Simulation summary

Tl2SnBr6 (space group No. 225) by HSEsol => formation energy -0.8 eV per atom
K2ReBr6 (space group No. 14) by DFT-PBE => formation energy -1.0 eV per atom; vs observed: K2ReBr6 (Fm-3m): formation enthalpy -1036 kJ/mol (single crystal, 298 K)
Gd(OH)S (space group No. 11) by r2SCAN+rVV10 => formation energy -2.3 eV per atom
Bi2O3 (space group Cmc21) by r2SCAN+rVV10 => formation energy -1.2 eV per atom; vs observed: Bi2O3 (P21/c): formation enthalpy -573.9 kJ/mol
PrMg3Te4 (space group No. 156) by DFT-r2SCAN => formation energy -1.2 eV per atom
KBiCu2O4 (space group No. 123) by r2SCAN+rVV10 => formation energy -1.1 eV per atom
MgCdSiS4 (space group I-4) by HSEsol => formation energy -1.0 eV per atom
Cs2LiCrI6 (space group No. 164) by r2SCAN+rVV10 => formation energy -1.3 eV per atom
K2BaSiO4 (space group No. 140) by DFT-r2SCAN => formation energy -2.6 eV per atom
CaCdGe (space group No. 189) by DFT-r2SCAN => formation energy -0.6 eV per atom
TiVH (space group No. 129) by DFT-r2SCAN => formation energy -0.2 eV per atom
FeNiPt (space group No. 44) by DFT-r2SCAN => formation energy -0.2 eV per atom
LiSmO2 (space group No. 14) by DFT-r2SCAN => formation energy -3.1 eV per atom
NiFeO3 (space group R-3) by r2SCAN+U => formation energy -1.3 eV per atom
TiNi2Be3 (space group P6/mmm) by DFT-r2SCAN => formation energy -0.4 eV per atom
Be11Al2C7 (space group No. 160) by DFT-r2SCAN => formation energy -0.2 eV per atom